polar orthorhombic (Pca21) HfO<sub>2</sub> with Ba on 6.25% of the cation sites and compensating vacancies on 3.12% of the O sites, biaxially strained (-2%) (111) film, single Hf<sub>30</sub>Ba<sub>2</sub>O<sub>62</sub> SQS, coherent polarization reversal, O-crossing path through Pbcm (cation planes traversed)
functional: r²SCAN+rVV10
remark: not checked against measurements
switching barrier: 120.4 meV per formula unit
energy of the reversed state relative to the start, with the dopants left in place: -5.1 meV per formula unit
spontaneous polarization (half the charge switched along c): 58.5 μC/cm²
spontaneous polarization (normal to the film): 34.8 μC/cm²

planar-constrained layered hexagonal phase of Al<sub>0.67</sub>Sc<sub>0.33</sub>N with 8.33% of the cations replaced by Hf and 8.33% of the anions by C, σ = 0, single SQS configuration, Al<sub>28</sub>Sc<sub>16</sub>Hf<sub>4</sub>C<sub>4</sub>N<sub>44</sub>
functional: r²SCAN+rVV10
remark: not checked against measurements
energy relative to the wurtzite phase: 70.4 meV per formula unit